Calculated properties

With r²SCAN, we obtain for Y2CH2 (P-3m1) an imaginary part of the interband dielectric function at 3 eV of 3.5 and an imaginary part of the interband dielectric function at 5 eV of 6.8. With r2SCAN+rVV10 shifted to the HSE06 gap, we obtain for Tl4Y3NpSe8 (R-3m) a calculated excess of the optical onset over the energy gap of 0.11 eV, a photon energy at which the direct absorption coefficient reaches 10 μm⁻¹ of 2.47 eV, an optical absorption coefficient for vertical transitions at a wavelength of 589 nm of 3.8 per μm and a limiting efficiency of a 0.5-micrometre-thick solar cell based on the direct absorption spectrum of 22.3 %. Calculations on C15H15CuN2O6P (P-1) with r2SCAN+rVV10 yield a total magnetic moment per atom of 0.03 μB/atom. With r2SCAN+U, we obtain for SnVF4 (C2/c) a ∂Eg/∂p of 10.1 meV/GPa, a calculated band gap volume deformation potential of -0.58 eV, a calculated change in the smallest direct energy gap per unit volumetric strain of -0.82 eV, a d(log moment)/d(log volume) of 0.04 and a B of 57.8 GPa. Calculations on Ta3MnGa2C2 (P3m1) with r²SCAN yield a ΔHf of -0.45 eV per atom. With r2SCAN+rVV10, we obtain for K2LiScBr6 (Fm-3m) an avg. Bader vol. (K) of 24.1 Å3, an avg. Bader vol. (Li) of 3.7 Å3, an avg. Bader vol. (Sc) of 10.1 Å3 and an avg. Bader vol. (Br) of 38.6 Å3. With r2SCAN+U, we obtain for ScCrO4 (Fddd) a ΔHf of -2.65 eV per atom. Calculations on NbV4Ni4P4 (I4/m) with r²SCAN yield a bulk modulus B0 of 211 GPa. Calculations on AgSbSiO5 (Pnna) with r2SCAN shifted to the HSE06 gap yield a RI at 589 nm (along a) of 1.78, a b-axis refractive index at 589 nm of 1.77 and a RI at 589 nm (along c) of 1.80. Calculations on LaYAsS (R3m) with r2SCAN+rVV10 yield a La-5d N(EF) per eV per La atom of 0.55, a La-4f N(EF) per eV per La atom of 0.11, an Y-4d N(EF) per eV per Y atom of 0.46, an As-4s N(EF) per eV per As atom of 0.002, an As-4p N(EF) per eV per As atom of 0.080 and a S-3p N(EF) per eV per S atom of 0.056. Calculations on C19H15ClN2O (P-1) with r2SCAN+rVV10 shifted to the HSE06 gap yield an index of refraction at 34° to the b-axis for a wavelength of 589 nm of 1.64, an index of refraction at 56° to the b-axis for a wavelength of 589 nm of 1.90 and a refractive index (589 nm, 43° from c) of 2.49. With r²SCAN, we obtain for V2CoAl (I4/mmm) a magnetic moment at the Co site of 0.98 μ_B. With r2SCAN+rVV10 shifted to the HSE06 gap, we obtain for C4H9Br2NO2Pb2 (P-1) a RI (long-wavelength limit) of 1.93, an electronic dielectric constant of 3.72, a refractive index at a wavelength of 589 nm of 1.99, an optical birefringence (λ → ∞) of 0.085, a birefringence at 589 nm of 0.102 and a reciprocal dispersive power of 21. With r²SCAN, we obtain for LaY4Al5 (P4/mmm) a σ_abs/V for a small spherical nanoparticle in water at λ = 400–700 nm of 13 μm²/μm³ and a σ_abs/V for a small spherical nanoparticle in water at λ = 700–1350 nm of 3.0 μm²/μm³. With r²SCAN, we obtain for Y3ScSn2C (Immm) a density of states at the Fermi level with spin-orbit coupling of 0.05 per eV per atom. With r2SCAN+rVV10, we obtain for K2NaScBr6 (P2_1/c) a hole band mass in a direction inclined at 9° to [001] of 8.3 m₀, a b-axis hole effective mass of 15 m₀ and a mh at 9° to the (100) plane normal of 15 m₀. With r²SCAN, we obtain for Zr5Au3B (P6_3/mcm) a ρλ along the worst axis of 44.8 ×10⁻¹⁶ Ω m². With r2SCAN+rVV10 shifted to the HSE06 gap, we obtain for C18H26N4O10S2 (P-1) an index of refraction at 21° to the a-axis for a wavelength of 589 nm of 1.65, a refractive index (589 nm, 39° from c) of 1.79 and a refractive index (589 nm, 53° from c) of 1.86. With r²SCAN, we obtain for TmAgPb (P-62m) a ΔHf of -0.44 eV per atom. Calculations on La6ZnGa3 (P2_1/m) with r²SCAN yield a main component Vzz of the EFG tensor at Zn of 1.87 ×10²¹ V/m², an asymmetry parameter of the electric field gradient at Zn of 0.91, an unsigned quadrupole coupling constant (QCC) of Zn of 5.53 MHz and a highest-frequency Zn NQR line of 1.48 MHz. Calculations on SeF (P1) with r2SCAN+rVV10 yield a Se 4p orbital occupancy per atom of 3.3, an occupied Se 4p band centre relative to the VBM of -3.12 eV, a F 2p orbital occupancy per atom of 5.3 and an occupied F 2p band centre relative to the VBM of -5.60 eV. Calculations on Ti2Co (I4/mmm) with r²SCAN yield a nearest-neighbour Ti–Co distance of 2.59 Å. With r²SCAN, we obtain for Mg2Ir5Si3 (Cmc2_1) a mean Bader charge on magnesium atoms of 1.65 e, a mean Bader charge on iridium atoms of -1.43 e and a mean Bader charge on silicon atoms of 1.28 e. With HSE06, we obtain for LaY5Te6 (C2/m) a calculated band gap of 0.00 eV.